DFT results

[r2SCAN meta-GGA] D019 WCo3 (space group #194), Bi-on-Co substitution (Bi_Co), 1 in 18: electronic density of states near the Fermi level (within about 0.4 eV) = 0.673 states/eV per atom, spin polarization near EF = 8.89 %, cell spin magnetic moment = 10.02 μ_B, largest on-site spin moment = 1.091 μ_B
[HSE06 hybrid DFT] alpha-lead dioxide, Cl-on-O substitution (Cl_O), 1 in 16: calculated E_LUMO − E_HOMO = 0.000 eV
[HSE06 hybrid DFT] AgAl (space group #12), neutral Al-on-Ag antisite defect (Al_Ag) (next to 8 Ag and 4 Al), 24-atom cell, Ag-rich (remark: doubtful: it includes the strain energy of another functional's geometry): ΔEf = 0.46 eV
[BEEF-vdW] Y3Se2S2 (space group #12), (001)-oriented surface, 6.8 Å film: electronic density of states near the Fermi level (within about 0.2 eV) = 0.391 states/eV per atom
[HSE12] ZrInSeS (space group #160): electronic density of states near the Fermi level (within about 0.4 eV) = 0.361 states/eV per atom
[r2SCAN meta-GGA] A15 niobium-germanium (space group #223), Al-on-Nb substitution (Al_Nb), 1 in 24: substitution energy = -0.17 eV
[MACE-MPA-0 (machine-learned potential)] Y2CuGa (space group #123): elastic modulus C44 = 43.65 GPa, Poisson's ratio from the Hill-averaged bulk and shear moduli = 0.277, longitudinal sound speed in the polycrystalline material = 4.568 km/s, transverse sound velocity vt of the polycrystalline aggregate = 2.539 km/s, Debye characteristic temperature from elastic data = 299.7 K
[r2SCAN meta-GGA] Y3InN2 (space group #194), Ti-on-Y substitution (Ti_Y) (3-fold site), 1 in 18: electronic density of states near the Fermi level (within about 0.4 eV) = 0.327 states/eV per atom